1. CaLa$_2$As$_3$ (space group #164): r2SCAN+rVV10 bare Drude plasma energy 2.59 eV, minimum principal-axis bare plasma energy ħω_p,min 2.30 eV, lowest plasmon excitation energy 10.37 eV, solar absorptance of an opaque sample 65 %, daylight transmittance of a 10 nm film 62 %, width of the hyperbolic frequency range 0.00 eV
2. Ti$_3$IrN (space group #74): r2SCAN calculated electronic band gap E$_g$ with SOC included 0.00 eV
3. Ti$_2$Cr$_2$AlC$_3$ MAX phase: r2SCAN (remark: metallic, and in good metals electrons carry most of the heat) ratio of bulk modulus to shear modulus 1.29, longitudinal sound velocity 8.67 km s⁻¹, transverse wave speed c$_T$ 5.35 km s⁻¹, Debye sound velocity v$_D$ 5.90 km s⁻¹, characteristic Debye temperature Θ 790 K, minimum lattice thermal conductivity 2.2 W/(m·K)
4. Ba$_2$MgPd$_3$Sb$_4$ (space group #115): r2SCAN+rVV10 imaginary part of the interband dielectric function at 0.5 eV 63, imaginary part of the interband dielectric function at 0.75 eV 31, imaginary part of the interband dielectric function at 1 eV 22, imaginary part of the interband dielectric function at 1.25 eV 13, imaginary part of the interband dielectric function at 1.5 eV 7.7, imaginary part of the interband dielectric function at 2 eV 5.6
5. MgHfAuIn (space group P4mm): r2SCAN atomic volume 20.1 Å³ per atom
6. C$_{10}$H$_{12}$BrNO$_3$S (space group #4): r2SCAN+rVV10 energy above the ground-state hull 282 meV/atom, cohesive energy (E$_{coh}$) 4.61 eV per atom, density ρ 1.80 g/cc
7. CuCoO3 (space group R-3): r2SCAN+U atomic volume 9.0 Å³ per atom
8. Zr$_4$AlGe (space group #97): r2SCAN atomic volume 20.5 Å³ per atom
9. AuGaS$_2$ (space group #166): r2SCAN shear modulus μ 24.9 GPa, E 67.8 GPa, Poisson ratio 0.36, density ρ 6.81 g/cc, bulk modulus 72.4 GPa, universal anisotropy factor A$_U$ 9.8
10. MgZr$_3$As$_4$ (space group #65): r2SCAN bare Drude plasma energy 4.20 eV, minimum principal-axis bare plasma energy ħω_p,min 4.03 eV, lowest plasmon excitation energy 18.06 eV, solar absorptance of an opaque sample 54 %, daylight transmittance of a 10 nm film 38 %, width of the hyperbolic frequency range 0.00 eV
11. Rb3KCr2Cl9 (space group P-3m1): HSE06 max abs(m) in Cr atomic spheres 3.11 Bohr magnetons
12. Sc$_4$PtSnO (space group #63): r2SCAN bare Drude plasma energy 1.59 eV, minimum principal-axis bare plasma energy ħω_p,min 1.05 eV, lowest plasmon excitation energy 9.27 eV, solar absorptance of an opaque sample 51 %, daylight transmittance of a 10 nm film 28 %, width of the hyperbolic frequency range 0.00 eV
13. CsFeO$_4$ (space group #62): HSE06 calculated lowest direct bandgap 1.77 eV
14. Mn$_5$Si (space group #38): r2SCAN Mn 3d orbital occupancy per atom 5.7, occupied Mn 3d band center relative to the Fermi level -2.87 eV, Si 3p orbital occupancy per atom 3.4, occupied Si 3p band center relative to the Fermi level -4.10 eV
15. LaMg$_{14}$Al (space group #38): r2SCAN colour parameter L* 93, a* 0.00, b* -1, colour coordinate C* (CIELAB) 1
16. Ag$_6$Te$_2$Se (space group #12): r2SCAN principal EFG component V$_{zz}$ at the Te site 7.71 ×10²¹ V/m², EFG asymmetry parameter η at the Te site 0.56, principal EFG component V$_{zz}$ at the Se site 14.6 ×10²¹ V/m², EFG asymmetry parameter η at the Se site 0.12
17. YAg$_3$Se$_3$ (space group #148): r2SCAN energy above the ground-state hull 24 meV/atom, cohesive energy (E$_{coh}$) 3.75 eV per atom, density ρ 6.47 g/cc
18. Ti$_2$Pd$_9$Bi (space group #123): r2SCAN wavelength at the reflectance minimum 470 nm, reflectivity at the dip 61 %
19. SrRh$_3$ (space group #166): r2SCAN mean Bader basin volume V$_{Bader}$ of Sr 16.8 Å³, mean Bader basin volume V$_{Bader}$ of Rh 18.8 Å³
20. RbSbO2 (space group C2/c): r2SCAN Rb 4p orbital occupancy per atom 6.0, occupied Rb 4p band centre relative to the VBM -10.30 eV, Sb 5s orbital occupancy per atom 1.4, occupied Sb 5s band centre relative to the VBM -6.64 eV, Sb 5p orbital occupancy per atom 1.7, occupied Sb 5p band centre relative to the VBM -3.32 eV
21. SrCoRuP2 (space group I-4m2): r2SCAN Co 3d orbital occupancy per atom 8.0, occupied Co 3d band center relative to the Fermi level -2.13 eV, Ru 4d orbital occupancy per atom 7.5, occupied Ru 4d band center relative to the Fermi level -3.57 eV, P 3p orbital occupancy per atom 3.8, occupied P 3p band center relative to the Fermi level -4.56 eV
22. HfTiZn4 (space group Pmmm): r2SCAN Hf 5d orbital occupancy per atom 3.8, occupied Hf 5d band center relative to the Fermi level -2.09 eV, Ti 3d orbital occupancy per atom 3.2, occupied Ti 3d band center relative to the Fermi level -1.35 eV, Zn 3d orbital occupancy per atom 9.9, occupied Zn 3d band center relative to the Fermi level -7.36 eV
23. dysprosium chromate (space group #98): r2SCAN+U effective hole mass parallel to the ab plane 9.8 m_0, c-axis hole effective mass 3.0 m_0
24. Pb$_3$CuGe$_5$O$_{14}$ (space group #15): r2SCAN CBM effective mass 20.00 m_0
25. Zr2RhGa8 (space group P4/mmm): r2SCAN mean Bader effective charge Q$_B$ of Zr 1.33 e, mean Bader effective charge Q$_B$ of Rh -1.06 e, mean Bader effective charge Q$_B$ of Ga -0.20 e
26. YbTe2 (space group P4/nmm): r2SCAN+rVV10 formation energy per atom -1.24 eV per atom
27. BaSrCaFeO$_6$ (space group #216): r2SCAN+U (remark: metallic, and in good metals electrons carry most of the heat) ratio of bulk modulus to shear modulus 2.18, longitudinal sound velocity 6.15 km s⁻¹, transverse wave speed c$_T$ 3.28 km s⁻¹, Debye sound velocity v$_D$ 3.67 km s⁻¹, characteristic Debye temperature Θ 458 K, minimum lattice thermal conductivity 1.2 W/(m·K)
28. YZrNi$_4$Ga$_2$ (space group #187): r2SCAN colour parameter L* 75, a* 0.00, b* 2, colour coordinate C* (CIELAB) 2
29. TiPd$_2$Pt (space group #63): r2SCAN mean Bader effective charge Q$_B$ of Ti 1.63 e, mean Bader effective charge Q$_B$ of Pd -0.39 e, mean Bader effective charge Q$_B$ of Pt -0.85 e
30. Cs$_2$Be$_3$Se$_4$ (space group #72): r2SCAN atomic volume 24.8 Å³ per atom
31. Cr$_2$ReO$_6$ (space group #136): r2SCAN+U mean Bader effective charge Q$_B$ of Cr 1.93 e, mean Bader effective charge Q$_B$ of Re 2.87 e, mean Bader effective charge Q$_B$ of O -1.12 e
32. K$_3$Y$_2$ScS$_6$ (space group #12): r2SCAN+rVV10 shifted to the HSE06 gap RI (long-wavelength limit) 2.18, optical dielectric constant 4.75, refractive index n (λ = 589 nm) 2.29, static electronic birefringence 0.107, birefringence at a wavelength of 589 nm 0.138, ν$_d$ 14